First-principles data

Q: What does r²SCAN give for a random alloy of Al0.733Rh0.267P (F-43m)?
A: The formation energy is -0.54 eV/atom.

Task: estimate the r²SCAN result for Ba2Ta15O32 (R-3).
Answer: formation energy -3.01 eV/atom

Task: estimate the r2SCAN with HSE06 band edges result for ZnSiAsP (I212121).
Answer: p type limit above valence band -0.18 eV and n type limit below conduction band 0.19 eV

Q: What does HSE06 give for the (101) face of InGa2As3 (Cc) (outermost layer As, subsurface InGa2As, from the bulk band edges)?
A: The electron affinity is 4.23 eV.

Q: What does r²SCAN give for the (0001) surface of MoN (P63/mmc) (ending in half a plane of N over Mo)?
A: The work function is 5.98 eV.
As measured, MoN (phase not stated) has a work function of 5.33 eV (capacitor top electrode material).

Q: What does r²SCAN give for the (10-10) face of 4H-silver (outermost layer Ag, subsurface 2 Ag)?
A: The outer atoms move out from slab middle (Ag) is -0.14 Å.

Q: What does r²SCAN give for the (201) face of Dy2Pd2In (P4/mbm) (outermost layer Pd, subsurface Dy)?
A: The surface energy is 1.14 J/m2.

Q: What does r²SCAN give for La on Ca's site next to interstitial H in CaF2 (Fm-3m) (remark: the host may rearrange around La_Ca–H_i(-2); the host may rearrange around La_Ca(-1))?
A: The binding energy (positive if they attract) (La_Ca(-1) + H_i(-1) → La_Ca–H_i(-2)) is 0.17 eV.

Task: estimate the r²SCAN result for the (010) face of manganese disulfide (MnS2) (Pnnm) (outermost layer S, subsurface Mn).
Answer: outer atoms move out from slab middle (S) 0.13 Å

Task: estimate the r²SCAN result for the (111) face of FeSi-type ruthenium monosilicide (P213) (outermost layer a half layer of Ru, subsurface Si, from the bulk band edges).
Answer: ionization potential 4.91 eV

Task: estimate the HSE06 result for the (01-1) surface of Rb4Fe2S5 (P-1) (ending in Rb over 2 Rb, from the bulk band edges).
Answer: ionization potential 4.22 eV

Task: estimate the r2SCAN+rVV10 result for the (11-20) face of ordered Mg0.8Zn0.2Se (R3m) (outermost layer Mg4ZnSe5, subsurface Mg4ZnSe5).
Answer: outer atoms move out from slab middle (Zn) -0.67 Å

Task: estimate the HSE06 result for the (110) face of Ag2InGaTe4 (I-4) (outermost layer AgGaTe2, subsurface Te, from the bulk band edges).
Answer: ionization potential 5.46 eV

Task: estimate the r²SCAN result for a dilute Al impurity in V5S4 (I4/m) (remark: it replaces S).
Answer: heat of solution at saturation 1.77 eV and change of volume -2.1 Å³ per solute atom

Task: estimate the r2SCAN+rVV10 with HSE06 band edges result for a N_{Te} center in ordered Hg0.5Cd0.5Te (Pmn21) (2a site, fractional coordinates 0, 0.42, 0.87, growth limit where the defect forms most readily).
Answer: formation energy with Fermi level in mid gap 3.71 eV

Task: estimate the r²SCAN result for the (101) face of Sr3AlHO4 (I4/mcm) (outermost layer a half layer of HO2, subsurface Sr, O, SrAl, O, Sr, HO2 and Sr, from the bulk band edges).
Answer: ionization potential 5.33 eV

Q: What does HSE06 give for Si on Al's site next to interstitial O in α-Al2O3 (R-3c)?
A: The binding energy (positive if they attract) (Fermi level at mid-gap) is 0.56 eV and the binding energy (positive if they attract) (between neutral defects) is 3.59 eV.

Task: estimate the r2SCAN+rVV10 with HSE06 band edges result for a Fe_{Mo} center in 3R-molybdenum diselenide.
Answer: transition level above valence band (-2/-3) 1.25 eV and transition level below conduction band (-2/-3) 0.16 eV

Q: What does r²SCAN give for the (20-1) face of alpha-triphosphorus pentanitride (C2/c) (outermost layer a half layer of P, subsurface P and N)?
A: The work function is 6.49 eV.

Q: What does r2SCAN with HSE06 band edges give for a V_{B} center in Ga7BN8 (Cm)?
A: The emission width at 300 K (electron capture at charge -2) is 0.49 eV.

Task: estimate the r²SCAN result for the (110) surface of Pd4Sb (I4/m) (ending in half a plane of Sb over Pd).
Answer: work function 4.81 eV

Task: estimate the r2SCAN+rVV10 with HSE06 band edges result for a Mg_{Sn} center in Cu2MgSnTe4 (I-4) (under the most favorable growth conditions for the defect) (remark: further charges may be stable).
Answer: formation energy with Fermi level at valence band top (charge -1) 1.62 eV and formation energy with Fermi level at valence band top (charge -2) 1.82 eV

Task: estimate the DD-RSH-CAM result for a Bi_{i} center in LaBiO4 (C2/c).
Answer: transition level above valence band (+3/+1) 2.65 eV and transition level below conduction band (+3/+1) 0.78 eV

Q: What does HSE06 give for the Ge_{Zr}-N_{O} complex in m-zirconium dioxide?
A: The metastable transition level above valence band (0/-1) is 1.85 eV, the metastable transition level below conduction band (0/-1) is 3.35 eV, the metastable transition level above valence band (-1/-2) is 4.42 eV, the metastable transition level below conduction band (-1/-2) is 0.79 eV, the metastable transition level above valence band (-2/-3) is 3.99 eV and the metastable transition level below conduction band (-2/-3) is 1.21 eV.

Task: estimate the HSE06 result for the Al_{Hf}-Ga_{Hf} complex in ordered Hf0.5Zr0.5O2 (Pc) (atomically ordered alloy).
Answer: binding energy (positive if they attract) (Fermi level at mid-gap) 0.14 eV

Task: estimate the r2SCAN+rVV10 with HSE06 band edges result for Bi vacancy in BiGaTe (Cm) (site 2a at 0 0 0).
Answer: transition level above valence band (+1/0) 0.13 eV, transition level below conduction band (+1/0) 1.37 eV, transition level above valence band (0/-1) 0.93 eV and transition level below conduction band (0/-1) 0.57 eV

Task: estimate the HSE06 result for the B_{Si}-Zr_{Si} complex in alpha-quartz silica (remark: shallow levels aren't counted).
Answer: lowest stable charge -1 e

Q: What does r2SCAN with HSE06 band edges give for a Te_{Sb} center in TbPtSb (F-43m) (under the most favorable growth conditions for the defect) (remark: further charges may be stable)?
A: The formation energy with Fermi level at valence band top (charge +1) is 0.27 eV and the formation energy with Fermi level at valence band top (charge 0) is 1.08 eV.

Task: estimate the r2SCAN+rVV10 with HSE06 band edges result for an Al_{Hf} center in CsAgHfTe3 (P21/m) (under the most favorable growth conditions for the defect).
Answer: formation energy with Fermi level in mid gap 0.54 eV

Q: What does r²SCAN give for a small electron polaron in Sr2NbN3 (C2/c)?
A: The trapping energy is 0.20 eV, the level below conduction band is 0.60 eV and the distortion energy is 0.40 eV.

Task: estimate the r2SCAN+rVV10 with HSE06 band edges result for Mn on Sn's site in MgHgSn2As4 (I-4) (site 2b at 0 0 0.5, in the growth that favours it most) (remark: further charges may be stable).
Answer: formation energy with Fermi level at valence band top (charge 0) 1.65 eV, formation energy with Fermi level at valence band top (charge -1) 1.69 eV and formation energy with Fermi level at valence band top (charge -2) 2.36 eV

Q: What does r2SCAN+rVV10 with HSE06 band edges give for an Ag_{i} center in CsAgO (I4/mmm) (under the most favorable growth conditions for the defect)?
A: The formation energy with Fermi level at valence band top (charge +1) is 1.00 eV, the formation energy with Fermi level at valence band top (charge 0) is 1.70 eV and the formation energy with Fermi level at valence band top (charge -1) is 3.69 eV.